First-principles data

- N_O in amorphous Ga-Zn oxide (Ga:Zn = 5:1), O site originally coordinated by two Ga at 1.81 and 1.92 Å and one Zn at 2.02 Å: HISS (remark: a learned potential made the glass; not checked against measurements, and a related check on crystals missed; a single hole may be bound too weakly; one site in one model) donor level (+1/0) below Ec 2.13 eV, acceptor level (0/-1) below Ec 1.98 eV, donor level (+1/0) above Ev 2.30 eV, acceptor level (0/-1) above Ev 2.45 eV
- zinc-blende GaAs, Si_Ga-V_Ga pair, charge -1, spin 1/2, about C1 symmetry, nucleus: Si with 4 As at 2.35 to 2.41 Å, part of the defect, 4.67 Å from the atom with the most spin: PBEsol on HSE06 geometries local spin population from Voronoi analysis 0.001 electrons